Computed values

## otherwise H-covered 4H-SiC(0001), reaction C2H2(g) → C2H2* (addition to dangling bonds; one C atom bonds to the bare site) at a bare Si atom, H on an adjacent Si, 0.98 nm² surface cell
r2SCAN+rVV10 results
TS distance between the C and Si atoms that become bonded: 2.85 Å
lower bound on the magnitude of the imaginary frequency at the transition state: 178 cm^-1